- HfO2 [Pca21], Ti on Hf's site, charge +2, spin 1, about C1 symmetry, nucleus: O with 1 Ti at 1.91 Å and 2 Hf at 2.23 to 2.54 Å, 2.78 Å from the atom with the most spin: r2SCAN on HSE06 geometries (remark: a lower, rearranged state exists; the electron may be partly the host's own) e²qQ/h for ¹⁷O -6.55 MHz, Voronoi spin population of the atom 0.460 electrons
- otherwise H-covered Ge(001) with a (2×1) reconstruction, reaction BCl3(g) → BCl2* + Cl* (dissociative adsorption; BCl2 goes to the Ge atom and Cl to the Sn atom) at neighbouring atoms of two dimers in one row (bare Ge and bare Sn), A = 2.56 nm² per surface cell: r2SCAN+rVV10 length of the newly formed B-Ge bond in the product 2.04 Å, length of the newly formed Cl-Sn bond in the product 2.37 Å
- hydroxylated α-phase Al2O3(0001) at 15.3 bridging OH per nm², reaction O-H* + Ta(NtBu)(NMe2)3 → O-Ta(NtBu)(NMe2)2* + HNMe2 (first ligand exchange), in-plane supercell area of 1.37 nm²: HSE06-D3(BJ)//r2SCAN+rVV10 (remark: other bonds change too) theoretical band gap of the thin slab after the reaction step (surface states included, any gas-phase product removed) 4.82 eV, E_HOMO (slab, vs. vacuum, after reaction, any gas product removed) -5.64 eV, post-reaction slab LUMO (vs. vacuum, any volatile product removed) -0.82 eV
- zinc-blende gallium monoarsenide [No. 216], N_As–Sn_Ga, charge state 0, C_3v symmetry: HSE06 at r2SCAN's lattice mean bond length d_N–Ga from the defect N to its 3 nearest Ga atoms (64-atom host supercell, 1×1×1 k-mesh) 2.032 Å
- a-Ga-Zn-O (cation ratio Ga:Zn = 1:1), O atom (bonded to 4 Zn; to 3 Zn without the defect; 2.50 Å from the defect) at an O vacancy holding two H (charge 0; as two H on metals; the missing O was bonded to 1 Ga and 2 Zn; nearest metals Ga at 1.8 Å, Zn at 2.0 Å, Zn at 2.1 Å, Zn at 2.8 Å and Zn at 3.7 Å): LAK on r2SCAN geometries (remark: such values missed their lab check; a learned potential made the glass) C_Q (e²qQ/h) of ¹⁷O 1.03 MHz
- bare TiN(100) surface, surface Ti atom (bonded to 5 N, and to Cl of the adsorbate; level with the adsorbate-free surface's top heavy atom; one of 3 alike) beside intact adsorbed WOCl4, at a coverage of 0.86/nm²: PBEsol ΔSCF on r2SCAN+rVV10 geometries (remark: its lab check passed, but had no case like this; its calibration, in a metal, may not carry over) EB(Ti 2p3/2) (EF = 0, calibrated to one experimental line) 455.00 eV
- amorphous Al2O3 on the (-201) surface of β-Ga2O3, O atom (bonded to 1 Al at 1.99 Å and 3 Ga at 2.02 to 2.06 Å; 2.6 Å from the defect's centre; 1.2 Å into the β-Ga2O3 from the interface) at an O vacancy (charge 0; 3.1 Å into the β-Ga2O3 from the interface) in a stack: r2SCAN ΔSCF on HSE06 geometries (remark: atoms' shifts narrowly missed their lab check; one small model of the interface; the glass has partly ordered) O 1s core-level shift relative to the same atom in the defect-free structure 0.14 eV
- gaseous CoH(PF3)4: ωB97X-D3(BJ) permanent dipole moment 0.28 D
- amorphous phase of In-Ga-Zn-O with 2:1:3 cation stoichiometry, Zn atom (bonded to 5 O; 3.61 Å from the defect) at interstitial H (charge +1; as a hydroxyl; nearest metals Zn at 2.4 Å, Zn at 2.4 Å, In at 2.5 Å, In at 2.6 Å and In at 2.7 Å): r2SCAN (remark: not checked against measurements; a learned potential made the glass; without the cell's charged background, about 0.2 eV higher per unit of positive charge; with the core hole its sign may differ) initial-state Zn 1s core-level shift (CLS) from the mean Zn binding energy in the defect-free film -0.17 eV, initial-state chemical shift of the Zn 1s XPS binding energy from the same atom's defect-free value 0.07 eV
- HI on acac-precovered Ir(111) (3.1 acac/nm²), 1.61 nm² cell, acac: acetylacetonate: rev-vdW-DF2 (remark: this method missed its lab check on clean surfaces; an adsorbed state may be short-lived; the layer has a lower arrangement that the search missed; the search may have missed a lower arrangement of the layer; the clean surface was searched harder than the layer; the clean surface's cell may differ in width; it binds differently on the clean surface) change in adsorption energy relative to the clean surface (positive = weaker binding) 0.47 eV
- reaction SiH3CH3* → CH3* + SiH3* on Si-terminated MnP-type RhSi(011) (axes b < a < c) precovered with 10.1 F per nm², in-plane cell area 1.58 nm²: harmonic transition-state theory on rev-vdW-DF2 (remark: this method missed its lab check on clean surfaces' barriers; the surface itself rearranges; the layer rearranges into a lower form than its reference; the layer has a lower arrangement that the search missed; the saddle has no imaginary mode on a rigid slab; counts from the reactant's rearranged layer; the top may be too high, as its layer is in a higher form than the reactant's; may include a further rebuilding of the surface) log10 of the forward rate coefficient in s⁻¹ at 200 °C -6.3, log10 of the forward rate coefficient in s⁻¹ at 300 °C -3.2, log10 of the forward rate coefficient in s⁻¹ at 400 °C -1.0
- N diffusion along the coherent interface of Ir(111) with Ru(0001), matched at 1:1 surface cells, rotated by 0°, Ru strained by 0.5% and 0.5%: RPBE (remark: the same calculation in r2SCAN missed its lab check; an idealized interface) activation energy for diffusion along [-101] (including any defect formation energy) 1.52 eV, activation energy for diffusion along [1-21] (including any defect formation energy) 1.52 eV, activation energy in the easiest direction minus the bulk value -0.49 eV, activation energy in the easiest direction minus the bulk value, plus the segregation energy -1.20 eV
- wurtzite gallium mononitride [No. 186], Li_Ga–Mg_Ga, total magnetic moment 1 μB for q = 0 and 2 μB for q = -1, metastable configuration at q = 0: DD-r2SCAN (remark: may be a broken-symmetry spin state; the carrier's state changes on the way, so the curve is extrapolated; the carrier changes its orbital on the way; from an extrapolated curve; such barriers missed their lab check, and real ones can be far lower) Eb,n (classical, CC diagram, q = 0 before capture) 2.14 eV, Eb (Marcus), electron capture, q = 0 2.03 eV
- atomic I adsorbed on Al-terminated D023-ZrAl3(110): r2SCAN+rVV10//rev-vdW-DF2 (remark: the same calculation in rev-vdW-DF2 missed its lab check on binding energies) harmonic Gibbs free energy of adsorption at 10 Pa and 200 °C -2.18 eV, harmonic Gibbs free energy of adsorption at 10 Pa and 300 °C -1.97 eV, harmonic Gibbs free energy of adsorption at 10 Pa and 400 °C -1.77 eV
- hydrolysis by water of the Si-Si bond of Si(OH)3-Si(OH)3 in aqueous solution (cluster model of silicon), associative pathway in pure water, 3 extra explicit H2O: LC-ωPBE-D3(BJ)/SMD//B3LYP-D4 (remark: this method missed its lab check; in ωB97M-V/SMD it lies below a neighboring minimum, so is no barrier from that side) free energy of TS1 with respect to the isolated reactants at 25 °C (Si–O formation with 2 H transfers) 82.2 kJ/mol
- Nb in place of one Al atom in the top plane of the Al/Ru-terminated RuAl(110) surface: r2SCAN+rVV10 on rescaled rev-vdW-DF2 geometries (remark: the same calculation in rev-vdW-DF2 missed its lab check on pure metals; the slab may have a lower magnetic state) energy to replace one aluminum atom with niobium using the elemental solids as reservoirs 0.11 eV, segregation energy relative to the equivalent site 4.2 Å below the surface (negative if this site is favored) 0.33 eV